DFT results

At the r2SCAN level, Sr2FeZnO6 (Fm-3m) (at 3 GPa) shows a DOS near E$_{F}$ (about ±0.2 eV) of 0.420 states/eV per atom, a spin polarization around the Fermi energy of -90.29 % and a maximum spin magnetic moment on a single atom of 2.482 μ_B.